| compound | space group | functional | result |
|---|---|---|---|
| rhombohedral Sn<sub>2</sub>CO | R-3m | SevenNet-l3i5 (machine-learned potential) | Voigt–Reuss–Hill shear modulus 15.07 GPa; VRH-averaged elastic modulus E 43.26 GPa; second-order elastic constant C<sub>11</sub> 176.2 GPa; second-order elastic constant C<sub>12</sub> 84.01 GPa; second-order elastic constant C<sub>13</sub> 81.23 GPa; second-order elastic constant C<sub>33</sub> 153.6 GPa |
| AlVO3 | R3c | PET-OMat-S (machine-learned potential) | Voigt–Reuss–Hill shear modulus 90.52 GPa; VRH-averaged elastic modulus E 237.4 GPa; second-order elastic constant C<sub>11</sub> 360.3 GPa; second-order elastic constant C<sub>12</sub> 176.3 GPa; second-order elastic constant C<sub>13</sub> 125.5 GPa; second-order elastic constant C<sub>33</sub> 322.1 GPa |
| WSiC2 | P3m1 | PET-OMat-S (machine-learned potential) | Voigt–Reuss–Hill shear modulus 77.11 GPa; VRH-averaged elastic modulus E 207.6 GPa; second-order elastic constant C<sub>11</sub> 352.6 GPa; second-order elastic constant C<sub>12</sub> 131.9 GPa; second-order elastic constant C<sub>13</sub> 148.4 GPa; second-order elastic constant C<sub>33</sub> 483.9 GPa |
| rhombohedral indium monoselenide | - | PBE+D3(BJ) | Voigt–Reuss–Hill shear modulus 14.96 GPa; VRH-averaged elastic modulus E 37.91 GPa; second-order elastic constant C<sub>11</sub> 63.98 GPa; second-order elastic constant C<sub>12</sub> 20.57 GPa; second-order elastic constant C<sub>13</sub> 13.49 GPa |
| tetragonal YIn<sub>7</sub>N<sub>8</sub> | P4/mmm | PET-OMat-S (machine-learned potential) | Voigt–Reuss–Hill shear modulus 93.25 GPa; VRH-averaged elastic modulus E 233.2 GPa; second-order elastic constant C<sub>11</sub> 289.4 GPa; second-order elastic constant C<sub>12</sub> 57.32 GPa; second-order elastic constant C<sub>13</sub> 114.1 GPa; second-order elastic constant C<sub>33</sub> 251.2 GPa |
| InAuSb2 | R3m | PET-OMat-S (machine-learned potential) | Voigt–Reuss–Hill shear modulus 6.72 GPa; VRH-averaged elastic modulus E 19.17 GPa; second-order elastic constant C<sub>11</sub> 60.45 GPa; second-order elastic constant C<sub>12</sub> 37.78 GPa; second-order elastic constant C<sub>13</sub> 35.97 GPa; second-order elastic constant C<sub>33</sub> 52.12 GPa |
| InAlN2 | P-4m2 | DFT (PBEsol) | Voigt–Reuss–Hill shear modulus 78.81 GPa; VRH-averaged elastic modulus E 204.2 GPa; second-order elastic constant C<sub>11</sub> 303.8 GPa; second-order elastic constant C<sub>12</sub> 60.95 GPa; second-order elastic constant C<sub>13</sub> 136.4 GPa |
| Co5Pd | R32 | SevenNet-0 (machine-learned potential) | Voigt–Reuss–Hill shear modulus 47.99 GPa; VRH-averaged elastic modulus E 132.1 GPa; second-order elastic constant C<sub>11</sub> 230.6 GPa; second-order elastic constant C<sub>12</sub> 163.2 GPa; second-order elastic constant C<sub>13</sub> 125.4 GPa; second-order elastic constant C<sub>33</sub> 313.1 GPa |